Formula; System; Method; Remark; Result
a-In–Ga–Zn–O with cation ratio In:Ga:Zn = 4:2:3; O atom (bonded to 2 In and 1 Zn at 1.86 to 2.05 Å), defect-free, quenched sample 6; r²SCAN; "such values missed their lab check; a learned potential made the glass"; "NQCC C_Q for ¹⁷O 5.51 MHz; quadrupolar asymmetry 0.33"
a-In–Ga–Zn–O with cation ratio In:Ga:Zn = 1:3:2; "O atom (bonded to 2 Ga and 1 Zn; to 3 Ga and 1 Zn without the defect; 3.53 Å from the defect) at interstitial H (charge -1; as a hydroxyl; nearest metals Zn at 2.4 Å, In at 2.7 Å, Ga at 2.7 Å, Zn at 2.7 Å and In at 2.8 Å)"; r²SCAN; "such values missed their lab check; a learned potential made the glass; metals trap two of the electrons, and in HSE06 such forms are almost never as stable as charge +1; includes a lasting rearrangement of the glass"; "NQCC C_Q for ¹⁷O -3.82 MHz; quadrupolar asymmetry 0.66"
amorphous InGaZnO4; "O atom (bonded to 3 Zn; to 1 In and 3 Zn without the defect; 3.65 Å from the defect) at an O vacancy (charge 0; the missing O was bonded to 1 In, 1 Ga and 2 Zn; nearest metals Ga at 1.8 Å, In at 2.3 Å, Zn at 2.5 Å, Zn at 2.5 Å and Zn at 3.2 Å)"; HSE06 on r²SCAN geometries; "such values missed their lab check; a learned potential made the glass"; NQCC C_Q for ¹⁷O 4.23 MHz
amorphous In-Ga-Zn oxide (In:Ga:Zn = 2:2:1); "O atom (bonded to 3 Ga; 3.59 Å from the defect) at interstitial H (charge -1; as a hydroxyl; nearest metals Zn at 2.3 Å, Ga at 2.4 Å, Ga at 2.4 Å, In at 2.8 Å and In at 2.9 Å)"; r²SCAN; "such values missed their lab check; a learned potential made the glass; it may ionize in a larger cell; metals trap two of the electrons, and in HSE06 such forms are almost never as stable as charge +1"; "NQCC C_Q for ¹⁷O 5.32 MHz; quadrupolar asymmetry 0.40"
amorphous In-Ga oxide (In:Ga = 3:1); "O atom (bonded to 3 In and 1 Ga; 3.56 Å from the defect) at interstitial H (charge -1; as a hydroxyl; nearest metals In at 2.7 Å, In at 2.7 Å, In at 2.7 Å, In at 2.8 Å and In at 2.9 Å)"; LAK on r²SCAN geometries; "such values missed their lab check; a learned potential made the glass; it may ionize in a larger cell; metals trap two of the electrons, and in HSE06 such forms are almost never as stable as charge +1"; NQCC C_Q for ¹⁷O 3.09 MHz
amorphous ternary oxide containing indium and gallium in a mole ratio of 1 to 1; "O atom (bonded to 2 In and 2 Ga; to 1 In and 2 Ga without the defect; 3.56 Å from the defect) at an O vacancy (charge +2; the missing O was bonded to 3 In and 1 Ga; nearest metals In at 2.2 Å, Ga at 2.3 Å, In at 2.5 Å, In at 2.6 Å and Ga at 3.8 Å)"; r²SCAN; "such values missed their lab check; a learned potential made the glass"; "NQCC C_Q for ¹⁷O 2.40 MHz; quadrupolar asymmetry 0.79"
a-In–Ga–Zn–O with cation ratio In:Ga:Zn = 4:1:1; "O atom (bonded to 2 Ga and 1 Zn; 2.28 Å from the defect) at an O vacancy (charge +2; the missing O was bonded to 3 In and 1 Ga; nearest metals In at 2.2 Å, Ga at 2.2 Å, In at 2.4 Å, In at 2.7 Å and Zn at 3.0 Å)"; LAK on r²SCAN geometries; "such values missed their lab check; a learned potential made the glass; includes a lasting rearrangement of the glass"; NQCC C_Q for ¹⁷O 4.37 MHz
glassy In2O3; "O atom (bonded to 4 In; 3.74 Å from the defect) at an O vacancy (charge +2; the missing O was bonded to 4 In; nearest metals In at 2.0 Å, In at 2.4 Å, In at 2.5 Å, In at 2.7 Å and In at 3.2 Å)"; r²SCAN; "such values missed their lab check; a learned potential made the glass; includes a lasting rearrangement of the glass"; "NQCC C_Q for ¹⁷O 5.23 MHz; quadrupolar asymmetry 0.12"
a-In–Ga–Zn–O with cation ratio In:Ga:Zn = 2:1:2; "O atom (bonded to 4 In; 3.42 Å from the defect) at an O vacancy holding one H (charge +1; as H on metal; the missing O was bonded to 2 In, 1 Ga and 1 Zn; nearest metals Zn at 1.9 Å, In at 2.2 Å, Ga at 2.4 Å, In at 2.6 Å and Zn at 3.1 Å)"; HSE06 on r²SCAN geometries; "such values missed their lab check; a learned potential made the glass"; NQCC C_Q for ¹⁷O -0.62 MHz
a-In–Ga–Zn–O with cation ratio In:Ga:Zn = 1:1:4; "O atom (of a hydroxyl; neighbours Zn at 2.07 Å (which has 4 O), In at 2.22 Å (5 O); H at 0.998 Å; 1.0 Å from the defect) at interstitial H (charge +1; as a hydroxyl; nearest metals Zn at 2.5 Å, In at 2.6 Å, Ga at 2.7 Å, In at 2.8 Å and Zn at 2.9 Å)"; HSE06 on r²SCAN geometries; "such values missed their lab check; a learned potential made the glass"; "NQCC C_Q for ¹⁷O 3.93 MHz; quadrupolar asymmetry 0.65"
amorphous In-Ga-Zn oxide (In:Ga:Zn = 1:3:6); "O atom (bonded to 1 In, 1 Ga and 1 Zn; 3.95 Å from the defect) at an O vacancy (charge 0; the missing O was bonded to 1 Ga and 2 Zn; nearest metals Zn at 1.6 Å, Ga at 1.6 Å, Zn at 2.2 Å, Zn at 2.6 Å and Ga at 3.3 Å)"; r²SCAN; "such values missed their lab check; a learned potential made the glass"; "NQCC C_Q for ¹⁷O 5.31 MHz; quadrupolar asymmetry 0.45"
amorphous ternary oxide containing gallium and zinc in a mole ratio of 1 to 2; O atom (bonded to 1 Ga and 3 Zn at 1.87 to 2.01 Å), defect-free, quenched sample 2; HSE06 on r²SCAN geometries; "such values missed their lab check; a learned potential made the glass"; NQCC C_Q for ¹⁷O 1.39 MHz
amorphous ternary oxide containing indium and zinc in a mole ratio of 1 to 5; O atom (bonded to 4 Zn at 1.87 to 1.98 Å), defect-free, quenched sample 1; r²SCAN with semicore states; "such values missed their lab check; a learned potential made the glass; the sign means little, as η is near 1"; NQCC C_Q for ¹⁷O -1.38 MHz
amorphous Ga-Zn oxide (Ga:Zn = 1:1); "O atom (neighbours Zn at 1.82 Å (which has 3 O), Zn at 1.86 Å (4 O), Zn at 1.97 Å (4 O); 3.28 Å from the defect) at an O vacancy (charge 0; the missing O was bonded to 2 Ga and 2 Zn; nearest metals Ga at 1.4 Å, Ga at 1.6 Å, Zn at 2.3 Å, Zn at 2.8 Å and Zn at 2.9 Å)"; LAK on r²SCAN geometries; "such values missed their lab check; a learned potential made the glass; the sign means little, as η is near 1"; "NQCC C_Q for ¹⁷O 3.56 MHz; quadrupolar asymmetry 0.93"
a-In–Ga–Zn–O with cation ratio In:Ga:Zn = 10:1:1; "O atom (bonded to 3 In and 1 Zn; 3.74 Å from the defect) at interstitial H (charge -1; as a hydroxyl; nearest metals Zn at 2.5 Å, In at 2.6 Å, In at 2.6 Å, In at 3.0 Å and In at 3.3 Å)"; LAK on r²SCAN geometries; "such values missed their lab check; a learned potential made the glass; it may ionize in a larger cell; metals trap two of the electrons, and in HSE06 such forms are almost never as stable as charge +1"; NQCC C_Q for ¹⁷O -2.69 MHz
amorphous ternary oxide containing indium and zinc in a mole ratio of 5 to 1; "O atom (bonded to 3 In; to 3 In and 1 Zn without the defect; 3.63 Å from the defect) at an O vacancy holding one H (charge +1; as H on metal; the missing O was bonded to 4 In; nearest metals In at 2.0 Å, In at 2.2 Å, In at 2.8 Å, In at 3.0 Å and In at 3.6 Å)"; HSE06 on r²SCAN geometries; "such values missed their lab check; a learned potential made the glass"; NQCC C_Q for ¹⁷O 4.09 MHz